DFT results

tetragonal ordered Hf0.5Zr0.5Ga in I41md, (110) face, 8.1 Å thick film / DFT (r2SCAN) / electron work function: 4.42 eV
tetragonal Zr6C2N in P42/mnm, (100) face, 10.8 Å thick film / DFT (PBEsol) / electron work function: 3.01 eV